Simulation summary

1. bare (0001) surface of β-Si₃N₄, etch step COF2(g) → COF (on 1 N and 1 Si) + F (on 1 Si) (COF2 breaking its C-F bond), in-plane cell area of 1.50 nm²: RPBE//r2SCAN+rVV10 (remark: not checked against measurements; the path starts from an adduct; the surface is metastable, as it has a lower form) pre-reaction adsorption energy (negative = favorable) -2.00 eV
2. gaseous pentaethoxotantalum (Ta(OEt)5), O atom (bonded to C and Ta; one of 5 alike), in the isolated-molecule limit: r2SCAN ΔSCF on r2SCAN+rVV10 geometries (remark: its lab check passed, but lacked some of these elements) binding energy E_b of the oxygen 1s level with respect to the vacuum level on a scale anchored to one measured peak 536.68 eV, O 1s CLS relative to O coordinated to 2 H in an isolated H₂O molecule -3.22 eV, O 1s CLS in the initial-state approximation, relative to O bonded to 2 H in an isolated H₂O molecule -0.53 eV, final-state contribution to the O 1s core-level shift relative to O bonded to 2 H in gas-phase H₂O -2.69 eV
3. gas-phase dissociative electron attachment e⁻ + Hf(SiH3)(OMe)3 → Hf(SiH3)(OMe)2⁻ + OCH3: r2SCAN-D4//ωB97X-D3(BJ) (remark: not checked against measurements) minimum energy thermochemically required for the reaction at 0 K 4.79 eV
4. one N atom replacing one O atom in a-InGaZnO₄, on O site, pre-defect bond distances 1.83 Å to Ga and 2.11/2.18/2.27 Å to In, E_C − E_F = 0, w.r.t. ½N₂ and ½O₂: HSE06 (remark: a learned potential made the glass; not checked against measurements, and a related check on crystals missed; a single hole may be bound too weakly; one site in one model) formation energy in charge state 0 5.09 eV
5. orthorhombic Ru₂Si [Pnma], native silicon interstitial: r2SCAN + transition-state theory with r2SCAN vibrations (remark: this method missed its lab check on diffusion in compounds; a lower path may exist) log10 D_d ∥ c (defect diffusivity in cm²/s, T = 300 °C) -10.1
6. W(110) (clean surface), reaction HfI4 → HfI3* + I* at a full inhibitor layer of acetylacetone (enol) (bound by Hacac → C5H7O2* + ½ H2; 2.7 per nm²), 10 Pa gas pressure, 1.48 nm² cell: transition-state theory on optB88-vdW//r2SCAN+rVV10 (remark: not checked against measurements; from a constrained structure, not a true saddle; the product can fall back, so it assumes a further step that takes 1 s; with estimated vibrations) log₁₀ of the net reaction rate per surface site (s⁻¹) at 150 °C, side reactions ignored -21.9, log₁₀ of the net reaction rate per surface site (s⁻¹) at 250 °C, side reactions ignored -20.5, log₁₀ of the net reaction rate per surface site (s⁻¹) at 350 °C, side reactions ignored -19.5
7. amorphous In-Ga-Zn oxide (In:Ga:Zn = 5:1:3), In atom (bonded to 5 O and 1 H; to 5 O without the defect; 2.30 Å from the defect) at an O vacancy holding two H (charge +2; as one H on metal and a hydroxyl; the missing O was bonded to 3 In and 1 Ga; nearest metals Ga at 1.8 Å, In at 2.3 Å, In at 2.3 Å, In at 2.3 Å and In at 3.5 Å): r2SCAN (remark: such values missed their lab check, which had only other elements; a learned potential made the glass) ¹¹⁵In NMR quadrupolar coupling parameter C_Q -281 MHz, quadrupolar asymmetry parameter η_Q 0.25
8. amorphous In-Ga-Zn oxide (In:Ga:Zn = 4:1:1), O atom (neighbours In at 2.11 Å (which has 5 O), In at 2.12 Å (5 O), In at 2.13 Å (6 O), Zn at 2.15 Å (4 O); 2.58 Å from the defect) at an O vacancy holding one H (charge +1; as H on metal; the missing O was bonded to 3 In and 1 Zn; nearest metals Zn at 1.9 Å, In at 2.1 Å, In at 2.2 Å, In at 2.4 Å and In at 3.6 Å): r2SCAN (remark: such values missed their lab check; a learned potential made the glass) C_Q(¹⁷O) 3.00 MHz, quadrupolar asymmetry parameter η_Q 0.58
9. gas-phase ligand exchange Cu(iPr-amd) + SiH3N(CH3)2 → Cu(N(CH3)2) + SiH3N(C(CH3)(NCH(CH3)2))(CH(CH3)2), iPr-amd: N,N'-diisopropylacetamidinate: transition-state theory with Eckart tunneling on ωB97M-V//ωB97X-D3(BJ) (remark: not checked against measurements; in ωB97M-V at 300 °C it's limited by the products' separation, so only an upper bound; overstated, as the saddle lies below the reactants) common logarithm of the high-pressure limiting rate coefficient in cm³ molecule⁻¹ s⁻¹ at 100 °C -21.9, common logarithm of the high-pressure limiting rate coefficient in cm³ molecule⁻¹ s⁻¹ at 200 °C -19.3, common logarithm of the high-pressure limiting rate coefficient in cm³ molecule⁻¹ s⁻¹ at 300 °C -17.6, common logarithm of the high-pressure limiting rate coefficient in cm³ molecule⁻¹ s⁻¹ at 400 °C -16.4
10. gas-phase dissociation InCl3(AsH3)⁺ (in loosely held pieces) → InCl2(AsH3) + Cl⁺: ωB97M-V//ωB97X-D3(BJ) (remark: not checked against measurements; DFT may falsely share the charge between the ion's pieces) 0 K dissociation energy 7.37 eV
11. gas-phase ion-pair dissociation e⁻ + ZnCl₂(PH₃) → ZnCl(PH₃)⁺ + Cl⁻ + e⁻: CCSD(T)//ωB97X-D3(BJ) (remark: not checked against measurements) minimum energy thermochemically required for the reaction at 0 K 7.17 eV
12. polar orthorhombic (Pca21) HfO2, (001) film at +2% biaxial strain: r2SCAN+rVV10 ECN of Hf 6.7, mean bond distance of Hf to its bonded neighbours 2.145 Å, ECN of O 3.4, mean bond distance of O to its bonded neighbours 2.144 Å
13. a bilayer of MoSSe (S-Mo-Se from the bottom) on MoSe2 in AbA CaC stacking, sites lettered from the bottom, anions in capitals, strained to a common lattice: HSE06-D3(BJ) on r2SCAN+rVV10 geometries (remark: not checked against measurements; sensitive to the layer spacing, which this method didn't relax) ΔE_tot w.r.t. AbA BcB stacking 10.33 meV per unit cell
14. cubic Al [Fm3̄m], (111) cleavage with In replacing Al atoms at the fracture plane, In coverage 3.63 atoms nm⁻² or 1 per 4 primitive 1×1 cells, no net cell charge, cleavage through a 2.30 Å interlayer gap: PBEsol on rescaled r2SCAN geometries (remark: the same calculation in r2SCAN missed its lab check) change in relaxed cleavage energy per indium atom (energy of segregation from the crystal to the cleaved surface, negative means embrittlement) -0.76 eV, relative change in relaxed W_sep vs. the pure crystal -22.3 %
15. a-HfO₂/1L-WS₂ heterostructure, Hf atom (bonded to 7 O at 2.03 to 2.30 Å; 2.3 Å into the amorphous HfO2 from the interface) in a stack: HSE06 ΔSCF on HSE06+D3(BJ) geometries (remark: atoms' shifts narrowly missed their lab check; one small model of the interface; the frozen core made Hf's shifts 21% too large in test molecules) Hf 4f chemical shift from the average binding energy in the bulk-like region of the amorphous HfO₂ 0.09 eV
16. gas-phase reaction MnCp(CO)2(NH3) → MnCp(CO)(NH3) + CO: r2SCAN-D4//PBE0-D3(BJ) (remark: this method missed its lab check; a ground state's spin is unsure) reaction enthalpy for bond cleavage at 298 K 203.9 kJ/mol
17. Br atom loss from gaseous CrBr₂ to form CrBr: ωB97M-V//ωB97X-D3(BJ) (remark: not checked against measurements) 0 K bond dissociation energy 3.09 eV
18. diamond cubic Si, defect pair of substitutional gold and substitutional boron, charge 0, spin 1, about C1 symmetry, nucleus: B with 3 Si at 2.05 to 2.06 Å and 1 Au at 2.27 Å, part of the defect and with the most spin: r2SCAN on HSE06 geometries (remark: the ground state is unsure) nuclear quadrupole coupling constant of ¹¹B 0.93 MHz, ∫(ρ↑ − ρ↓) dV over the atom's Voronoi cell 0.318 electrons
19. cubic CoSi [P2₁3]: RPBE on rescaled r2SCAN geometries (remark: not checked against measurements) bulk ballistic conductance per unit area along [100] at room temperature 0.0754 ×10¹⁵ S/m²
20. isolated Tc⁰–Ru⁰ atom pair, head-on impact, CM-frame energies, lowest electronic state obtained: scalar-relativistic MP2 (remark: not checked against measurements; far from CCSD(T), as second order isn't enough) distance of closest approach r_0 at E = 1 eV 1.555 Å, distance of closest approach r_0 at E = 3 eV 1.527 Å, distance of closest approach r_0 at E = 10 eV 1.448 Å, distance of closest approach r_0 at E = 30 eV 1.312 Å
21. dissociation of adsorbed Al(N(CH₃)₂)2Cl into adsorbed Al(N(CH₃)₂)Cl and N(CH₃)₂ on Al/Ir-terminated IrAl(110): rev-vdW-DF2 (remark: this method puts whole depositions too far uphill) ΔE of reaction with adsorbates at infinite separation 0.08 eV
22. isolated Cu⁰–Nb⁰ atom pair, lowest electronic state found, interaction energy divided by the bare nuclear Coulomb repulsion: scalar-relativistic r2SCAN (remark: not checked against measurements) screening function at an interatomic distance of 1.3 Å 0.00208, screening function at an interatomic distance of 1.4 Å 0.00136, screening function at an interatomic distance of 1.5 Å 0.000877, screening function at an interatomic distance of 1.6 Å 0.000538, screening function at an interatomic distance of 1.8 Å 0.000130, screening function at an interatomic distance of 2 Å -0.000102
23. Ru(0001) (clean surface), reaction [C4H7O]* + Hf(OtBu)4 → OtBu* + [C4H7O]Hf(OtBu)3* (Hf(OtBu)4 = tetrakis(tert-butoxo)hafnium) at a full inhibitor layer of butanal (bound by butanal → C4H7O* + ½ H2; 3.8 per nm²), 10 Pa gas pressure, 1.57 nm² cell: transition-state theory on r2SCAN+rVV10 (remark: not checked against measurements; from a constrained structure, not a true saddle; the final products' energy is unknown; with estimated vibrations) log₁₀ of the net reaction rate per surface site (s⁻¹) at 150 °C, side reactions ignored -35.3, log₁₀ of the net reaction rate per surface site (s⁻¹) at 250 °C, side reactions ignored -29.6, log₁₀ of the net reaction rate per surface site (s⁻¹) at 350 °C, side reactions ignored -25.6
24. TiN(100)-supported Ir_5 cluster (bare support), most stable isomer not lying flat on the surface: r2SCAN+rVV10 closest Ir···Ir contact within the cluster 2.58 Å, shortest distance to a surface N atom 1.96 Å, q_B(cluster) -1.80 e, Hirshfeld net spin population N↑ − N↓ of the cluster 0.0 μB, cluster adhesion energy referenced to the unrelaxed gas-phase cluster in its supported shape (positive means bound) 12.68 eV
25. P4mm BaTiO₃(001) slab between two SrO-terminated SrRuO₃(001) electrodes held at the same potential, 17 cation planes thick, ending in TiO2, cubic perovskite SrRuO3 strained to fit the film, abrupt single-domain model, with Hf in place of all the outermost cations at its top interface, polarized away from the top interface: PBEsol on r2SCAN+rVV10 geometries (remark: the same calculation in HSE06 missed its lab check; a band edge may be pinned at the Fermi level) φ_Bn at the interface where P points from the electrode into the film 0.72 eV, electron Schottky barrier height with polarization pointing toward the interface 0.13 eV, p-type SBH (polarization away from the interface) 1.09 eV, p-type Schottky barrier with polarisation pointing towards the interface 1.68 eV
26. surface reaction cyclo[C(CH₂CH₃)(SiI₂)CHCHCHCH](ads) → EtCp(ads) + SiI₂(ads) on NiSi(111) with mixed Ni/Si termination: harmonic transition-state theory on RPBE//rev-vdW-DF2 log10 of the forward rate coefficient in s⁻¹ at 200 °C 9.0, log10 of the forward rate coefficient in s⁻¹ at 300 °C 9.9, log10 of the forward rate coefficient in s⁻¹ at 400 °C 10.5
27. gaseous W(OMe)3⁺, singlet, cation of: trimethoxotungsten: ωB97X-D3(BJ) Hirshfeld atomic charge of W 0.71 e, partial charge on each coordinated methoxy group in the Hirshfeld scheme 0.10 e
28. hexagonal NaPt₃B [P6/mmm], r²SCAN geometry: r2SCAN + Boltzmann transport with a constant relaxation time (remark: this method missed its lab check on Hall coefficients for a constant mean free path; a component's sign depends on the scattering that is assumed) ordinary low-field Hall coefficient R_H for B ∥ a at 295 K (negative for electrons) -0.679 ×10⁻¹⁰ m³/C, R_H (ordinary, B → 0, B ∥ c, T = 295 K, negative if electron-like) -0.954 ×10⁻¹⁰ m³/C, low-field ordinary Hall constant at 295 K, averaged over field directions (positive if hole-like) -0.771 ×10⁻¹⁰ m³/C
29. Cu₂O(100) with 5.6 bridging OH/nm² (model of native copper oxide), bis(ethylcyclopentadienyl)ruthenium adsorbed on a full inhibitor layer of acetylacetone (enol) (bound by Hacac + OH* → C5H7O2* + H2O; 2.8 per nm²), supercell area of 1.43 nm²: transition-state theory on optB88-vdW//r2SCAN+rVV10 (remark: not checked against measurements; with estimated vibrations) log10 of the molecular desorption rate constant in s⁻¹ at 150 °C 9.7, log10 of the molecular desorption rate constant in s⁻¹ at 250 °C 11.3, log10 of the molecular desorption rate constant in s⁻¹ at 350 °C 12.4
30. gas-phase ion-pair dissociation e⁻ + ClNO → NCl⁺ + O⁻ + e⁻: r2SCAN-D4//ωB97X-D3(BJ) (remark: not checked against measurements) minimum energy thermochemically required for the reaction at 0 K 14.89 eV
31. substitutional C on Si sites at the (101) twin boundary in C54 TiSi₂, 1.24 solute atoms per nm², with a the shortest axis and c the longest: r2SCAN minimum C-Si distance 1.86 Å, minimum C-Ti distance 2.05 Å, q_Bader(C solute) -2.30 e, grain boundary expansion relative to the clean boundary, measured along the boundary normal 0.02 Å
32. initial complex of GaF₃ with Al(CH₃)₂Cl on the gas-phase ligand-exchange pathway to GaClF₂ + Al(CH₃)₂F, multiplicity = 1: r2SCAN-D4//ωB97X-D3(BJ) (remark: not checked against measurements) H − H(separated reactants) at 298 K -185.2 kJ/mol